half-Heusler NbCoSb (F-43m): theory against experiment

Density: calculated: GGA-PBE 8.53 g/cm³; r²SCAN 8.64 g/cm³; r2SCAN+rVV10 8.71 g/cm³; GGA-PBEsol 8.853 g/cm³ | measured: 8.853 g/cm³ (half-Heusler, polycrystal, from lattice constant, hot pressed at 1000 C, X-ray density); 8.844 g/cm³ (half-Heusler, polycrystal, from lattice constant, hot pressed at 900 C, X-ray density); 8.866 g/cm³ (half-Heusler, polycrystal, from lattice constant, hot pressed at 1100 C, X-ray density)
Lattice constant a: calculated: GGA-PBE 5.973 Å; GGA-PBEsol 5.899 Å; r²SCAN 5.94 Å | measured: 5.897 Å (half-Heusler, JCPDS reference card, X-ray diffraction); 5.896 Å (half-Heusler, polycrystal, hot pressed at 1100 C, trace Nb3Sb, X-ray diffraction)